We ran r2SCAN+U on LiCo$_{3}$O$_{4}$ (No. 65) and found that its D$_{calc}$ is 5.58 g/cm^3.